{"compound": "an O vacancy with added N near the interface of amorphous HfO2 on amorphous In2O3", "system": "1.0 Å into the amorphous HfO2 from interface 1", "method": "TASK", "remark": "one site in one model; a metastable level in HSE06; includes a wider rearrangement of the stack; the same calculation in HSE06 missed its lab check", "transition level above valence band of amorphous In2O3 (+4/+3) [eV]": 1.32, "transition level above valence band of amorphous In2O3 (+3/+2) [eV]": 1.28, "transition level above valence band of amorphous In2O3 (+2/+1) [eV]": 0.78}